sinoite (Si<sub>2</sub>N<sub>2</sub>O), B interstitial defect, at the global minimum of its migration energy profile
functional: HSE
remark: not checked against measurements
lowest principal value of the force dipole tensor at defect charge q = -1, Fermi level at the top of the valence band (positive when it dilates the crystal): 3.5 eV
intermediate principal value of the elastic dipole tensor (positive = expansive) for charge state -1, Fermi level at the VBM: 8.6 eV
maximum principal elastic dipole, charge -1, E<sub>F</sub> − E<sub>VBM</sub> = 0 (positive for expansion): 21.2 eV

alpha-Al2O3 (space group R-3c), Hg on Al's site, in its lowest form at each charge
functional: HSE
remark: the supercell may bias an open shell's anisotropy; not checked against measurements
minimum principal component of the elastic dipole tensor for q = 0 (positive = expansive): 16.7 eV
median of the three elastic dipole tensor eigenvalues for the defect with charge 0 (positive when the crystal tends to expand): 19.7 eV
P<sub>1</sub> in the 0 charge state (elastic dipole principal values ordered P<sub>1</sub> ≥ P<sub>2</sub> ≥ P<sub>3</sub>, positive for dilatation of the crystal): 25.3 eV

Cu, Au–vacancy pair, at the global minimum of its migration energy profile
functional: r²SCAN
remark: a rival form or path lies close; the same calculation in PBEsol missed its lab check
P<sub>min</sub>, lowest principal value of the elastic dipole tensor P<sub>ij</sub> (P > 0 for expansion): 1.6 eV
intermediate principal elastic dipole component (sign convention: positive = expansive): 3.2 eV
maximum eigenvalue of the elastic dipole tensor P<sub>ij</sub> (positive = expansive): 3.5 eV

monoclinic ZrO<sub>2</sub> (space group P2<sub>1</sub>/c, No. 14), N interstitial defect, at the global minimum of its migration energy profile
functional: GGA-PBEsol
remark: not checked against measurements
lowest principal value of the force dipole tensor at defect charge q = +3, Fermi level at the top of the valence band (positive when it dilates the crystal): 1.3 eV
intermediate principal value of the elastic dipole tensor (positive = expansive) for charge state +3, Fermi level at the VBM: 8.7 eV
maximum principal elastic dipole, charge +3, E<sub>F</sub> − E<sub>VBM</sub> = 0 (positive for expansion): 16.0 eV

bixbyite In<sub>2</sub>O<sub>3</sub> (space group Ia-3, No. 206), O interstitial next to a Si atom occupying an In lattice site, most stable geometry for each charge state
functional: DD-r2SCAN
remark: not checked against measurements
lowest principal value of the force dipole tensor at defect charge q = +1, Fermi level at the top of the valence band (positive when it dilates the crystal): -8.6 eV
intermediate principal value of the elastic dipole tensor (positive = expansive) for charge state +1, Fermi level at the VBM: -5.7 eV
maximum principal elastic dipole, charge +1, E<sub>F</sub> − E<sub>VBM</sub> = 0 (positive for expansion): 0.7 eV

ferroelectric orthorhombic HfO<sub>2</sub>, H interstitial defect next to a F atom occupying an O lattice site, most stable geometry for each charge state
functional: r²SCAN
remark: not checked against measurements
lowest principal value of the force dipole tensor at defect charge q = -2, Fermi level at the top of the valence band (positive when it dilates the crystal): 1.8 eV
intermediate principal value of the elastic dipole tensor (positive = expansive) for charge state -2, Fermi level at the VBM: 9.9 eV
maximum principal elastic dipole, charge -2, E<sub>F</sub> − E<sub>VBM</sub> = 0 (positive for expansion): 19.1 eV

β-Si3N4 (space group P63/m), Sb on N's site, in its lowest form at each charge
functional: DD-r2SCAN
remark: not checked against measurements
lowest principal value of the force dipole tensor at defect charge q = +2, Fermi level at the top of the valence band (positive when it dilates the crystal): 7.3 eV
intermediate principal value of the elastic dipole tensor (positive = expansive) for charge state +2, Fermi level at the VBM: 45.5 eV
maximum principal elastic dipole, charge +2, E<sub>F</sub> − E<sub>VBM</sub> = 0 (positive for expansion): 45.5 eV

cubic Y<sub>2</sub>O<sub>3</sub>, O interstitial next to an O interstitial, most stable geometry for each charge state
functional: HSE
remark: not checked against measurements
minimum principal component of the elastic dipole tensor for q = 0 (positive = expansive): 5.0 eV
median of the three elastic dipole tensor eigenvalues for the defect with charge 0 (positive when the crystal tends to expand): 16.4 eV
P<sub>1</sub> in the 0 charge state (elastic dipole principal values ordered P<sub>1</sub> ≥ P<sub>2</sub> ≥ P<sub>3</sub>, positive for dilatation of the crystal): 19.9 eV